Calculated properties

formula  case  theory  remark  result
HF2⁻-mediated Si–N bond scission in the SiCN model cluster Si(OH)3-N(CH3)SiH3 in water  microsolvated by 3 extra waters, 1 mol/L etchant, associative route  ωB97M-V/SMD//B3LYP-D4  this method missed its lab check; the change with temperature is unreliable; ωB97M-V's Si-N barriers are far below those from measured etch rates  largest free energy barrier at 80 °C measured from the reactants or any preceding minimum 62.3 kJ mol⁻¹; log10 of the Eyring rate constant per bond (s⁻¹) at 80 °C and 1 M etchant 3.6
amorphous indium gallium zinc oxide with an atomic ratio of In:Ga:Zn = 2:1:3  O atom (of a hydroxyl; neighbours In at 2.16 Å (which has 6 O), In at 2.22 Å (5 O), Zn at 2.28 Å (5 O); H at 0.964 Å; 0.96 Å from the defect) at interstitial H (charge +1; as a hydroxyl; nearest metals In at 2.7 Å, In at 2.8 Å, Zn at 2.8 Å, Zn at 2.8 Å and Ga at 3.1 Å)  r²SCAN  not checked against measurements; a learned potential made the glass; includes a lasting rearrangement of the glass; without the cell's charged background, about 0.2 eV higher per unit of positive charge; with the core hole its sign may differ  ΔE_B(O 1s, initial state) with respect to the pristine-film O average 0.53 eV; initial-state oxygen 1s core-electron binding energy minus that of the same atom without the defect 0.97 eV
protonolysis reaction TaH2(CH3)Cl2(g) + H2(g) → TaH3Cl2(g) + CH4(g)  -  ωB97M-V//ωB97X-D3(BJ)  this method missed its lab check on activation energies  Δ‡H at 298 K (singlet PES, referenced to separated reactants) 68.7 kJ mol⁻¹
GeSe2 glass  reaction Se-Se + H2S → Se-SH + H-Se of one molecule with one Se-Se bond, single Se–Se bond (2.34 Å) chosen for a low TS energy, attacked Se with 1 Se and 1 Ge neighbours, leaving Se with 1 Se and 1 Ge neighbours at an angle of 102° to the bond  r²SCAN+rVV10  a learned potential made the glass; other bonds change too  ZPE(TS) − ZPE(free gas) − ZPE(empty glass) 0.00 eV
single N atom on free-standing single-layer 1H-WS2 with a monovacancy in the upper S plane  site reached from the underside  rev-vdW-DF2 on r²SCAN+rVV10 geometries  -  total magnetic moment 1 μB
GaAs(110), outermost Ga atoms each bonded to one OH, outermost As atoms each bonded to one H  reaction O-H* + ZnEt2 → O-ZnEt* + C2H6 (first ligand exchange), 1.35 nm² slab cell  r²SCAN+rVV10  -  transition-state Bader charge of the reacting O atom -1.25 e; transition-state Bader charge of the reacting H atom 0.44 e; transition-state Bader charge of the reacting Zn atom 1.04 e; transition-state Bader charge of the reacting C atom -0.36 e
amorphous indium gallium zinc oxide with an atomic ratio of In:Ga:Zn = 3:1:1  Zn atom (bonded to 4 O at 1.96 to 2.16 Å), quenched structure 7, no defects  r²SCAN with semicore states  such values missed their lab check; a learned potential made the glass  electric quadrupole interaction constant C_Q(⁶⁷Zn) 15.5 MHz
orthorhombic lead zirconate  Au interstitial defect (Au_i)  r²SCAN with HSE06 band edges  a lower state may be missing; spin-orbit coupling matters here, and is left out; less sure for a partly filled d or f shell; the carriers may be the host's own; the host's gap is unsure  transition level ε(+/3+) measured from the VBM 1.12 eV; transition level ε(+/3+) measured down from the CBM 2.73 eV; transition level ε(-/+) measured from the VBM 2.69 eV; transition level ε(-/+) measured down from the CBM 1.16 eV